Calculated properties

## 4H-silicon carbide, defect pair of O replacing C and a Si vacancy (OC–VSi), hexagonal C site plus cubic (k) Si site, M(q = -1) = 1 μ_B, M(q = -2) = 0 μ_B
hybrid DFT (HSE06) results
ΔQ in the one-dimensional configuration coordinate diagram (-1/-2): 0.75 amu^½ Å
largest shift in atomic position between the relaxed -1 and -2 charge states: 0.07 angstrom

## beta-silicon nitride, Ag replacing Si (AgSi), total magnetic moment 1 μB for q = -2 and 0 μB for q = -3
HISS results
ΔQ in the one-dimensional configuration coordinate diagram (-2/-3): 1.34 amu^½ Å
largest shift in atomic position between the relaxed -2 and -3 charge states: 0.11 angstrom

## InGaZnO4 in P2/m, vacancy of O next to interstitial H, with its cations ordered, on the O site with 1 Ga + 3 In neighbours at a mean 2.15 Å, net spin 0 μB at charge +3 and 1 μB at charge +2, in a metastable form at charge +2
DFT (r2SCAN) results
remark: one charge is never the lowest (negative U); the pair isn't bound at some charges
ΔQ in the one-dimensional configuration coordinate diagram (+3/+2): 3.34 amu^½ Å
largest shift in atomic position between the relaxed +3 and +2 charge states: 0.18 angstrom

## monoclinic hafnium oxide in P2_1/c, No. 14, N at an interstitial site (N_i), total magnetic moment 1 μB for q = +2 and 0 μB for q = +1
HISS results
ΔQ in the one-dimensional configuration coordinate diagram (+2/+1): 3.60 amu^½ Å
largest shift in atomic position between the relaxed +2 and +1 charge states: 0.43 angstrom

## low quartz (silica), Nb replacing Si (NbSi), total magnetic moment 1 μB for q = 0 and 2 μB for q = -1
HISS results
ΔQ in the one-dimensional configuration coordinate diagram (0/-1): 2.79 amu^½ Å
largest shift in atomic position between the relaxed 0 and -1 charge states: 0.27 angstrom

## bixbyite In2O3 in Ia-3, interstitial O, net spin 1 μB at charge +1 and 0 μB at charge 0
DD-r2SCAN results
ΔQ in the one-dimensional configuration coordinate diagram (+1/0): 2.92 amu^½ Å
largest shift in atomic position between the relaxed +1 and 0 charge states: 0.26 angstrom

## GaN (gallium nitride), defect pair of Si replacing Ga and a N vacancy (SiGa–VN), total magnetic moment 0 μB for q = +2 and 1 μB for q = +1
DD-r2SCAN results
remark: the pair isn't bound at some charges
ΔQ in the one-dimensional configuration coordinate diagram (+2/+1): 2.52 amu^½ Å
largest shift in atomic position between the relaxed +2 and +1 charge states: 0.14 angstrom

## Si (silicon), Zr at an interstitial site (Zr_i), total magnetic moment 2 μB for q = +2 and 3 μB for q = +1
DFT (r2SCAN) results
remark: the spin is unsure
ΔQ in the one-dimensional configuration coordinate diagram (+2/+1): 0.89 amu^½ Å
largest shift in atomic position between the relaxed +2 and +1 charge states: 0.06 angstrom

## monoclinic gallium oxide, Cu replacing Ga (CuGa), Ga site with 6 O ligands, mean bond length 2.00 Å, net spin moment 3 μB when the charge is +1 and 2 μB when it is 0
DD-r2SCAN results
ΔQ in the one-dimensional configuration coordinate diagram (+1/0): 2.43 amu^½ Å
largest shift in atomic position between the relaxed +1 and 0 charge states: 0.22 angstrom

## Ge (germanium), C at an interstitial site (C_i), total magnetic moment 1 μB for q = +1 and 0 μB for q = 0
hybrid DFT (HSE06) results
remark: the spin is unsure
ΔQ in the one-dimensional configuration coordinate diagram (+1/0): 2.53 amu^½ Å
largest shift in atomic position between the relaxed +1 and 0 charge states: 0.39 angstrom

## interstitial O near the interface of amorphous SiO2 on amorphous InGaZnO4, 0.4 Å into the amorphous InGaZnO4 from interface 2, bonded to 1 O + 1 Si at charge +1, bonded to 1 Si + 1 Zn at charge -2
hybrid DFT (HSE06) results
remark: one site in one model; a metastable level; the glass itself may hold the carrier; the defect moves or rebonds away from this site; this method missed its lab check; includes rebonding
ΔQ = (Σ mi ΔR_i²)^½ between charge states 0 and -1: 17.6 amu^½ Å

## C in Fd-3m, Be on C's site, net spin 3 μB at charge +1 and 2 μB at charge 0
hybrid DFT (HSE06) results
remark: the spin is unsure
ΔQ in the one-dimensional configuration coordinate diagram (+1/0): 0.42 amu^½ Å
largest shift in atomic position between the relaxed +1 and 0 charge states: 0.08 angstrom

## HfSiO4 in I41/amd, vacancy of Si, net spin 1 μB at charge -1 and 2 μB at charge -2, in a metastable form at charge -1
DFT (r2SCAN) results
remark: may be a broken-symmetry spin state; one charge is never the lowest (negative U); the spin is unsure
ΔQ in the one-dimensional configuration coordinate diagram (-1/-2): 3.55 amu^½ Å
largest shift in atomic position between the relaxed -1 and -2 charge states: 0.18 angstrom

## zinc-blende ZnS in F-43m, Sn on Zn's site, net spin 0 μB at charge +2 and 1 μB at charge +1
hybrid DFT (HSE06) results
ΔQ in the one-dimensional configuration coordinate diagram (+2/+1): 2.22 amu^½ Å
largest shift in atomic position between the relaxed +2 and +1 charge states: 0.15 angstrom